First-principles data

At the PBEsol on r2SCAN geometries level, dissolved Sb in Nb2N (P-31m) (rich limits set by the pure elements or spontaneous vacancies, ignoring other compounds) (remark: the same calculation in r2SCAN missed its lab check; this route is in doubt) shows an equilibrium activation energy of diffusion by Nb vacancies, from its most stable site (Nb-rich) of 5.83 eV and an equilibrium activation energy of diffusion by Nb vacancies, from its most stable site (N-rich) of 4.23 eV.
At the DFT (r2SCAN) level, solute Au atoms in NbN (niobium mononitride) (P6̄m2, hexagonal) (rich limits set by the pure elements or spontaneous vacancies, ignoring other compounds) (remark: this method missed its lab check) shows an equilibrium activation energy of diffusion by Nb vacancies, from its most stable site (Nb-rich) of 5.90 eV and an equilibrium activation energy of diffusion by Nb vacancies, from its most stable site (N-rich) of 3.24 eV.
At the RPBE on r2SCAN geometries level, dissolved Ni in NbSi2 (P6222) (rich limits set by the pure elements or spontaneous vacancies, ignoring other compounds) (remark: the same calculation in r2SCAN missed its lab check; this route is in doubt) shows an equilibrium activation energy of diffusion by Nb vacancies, from its most stable site (Nb-rich) of 9.98 eV and an equilibrium activation energy of diffusion by Nb vacancies, from its most stable site (Si-rich) of 6.19 eV.